DFT results

single Mo adatom on Cu(100) with 0.25 ML Ga substituted into the top layer
functional: PBEsol
remark: the same calculation in r2SCAN+rVV10 missed its lab check on metal adatoms; the adatom is metastable, as it's lower once it enters or rearranges the surface; the added element's arrangement is assumed
adsorption energy from the free atom (negative if bound): -3.149 eV

single Cu adatom on W(110) with 0.25 ML Ni substituted into the top layer
functional: RPBE
remark: the same calculation in r2SCAN+rVV10 missed its lab check on metal adatoms; the added element's arrangement is assumed
adsorption energy from the free atom (negative if bound): -3.170 eV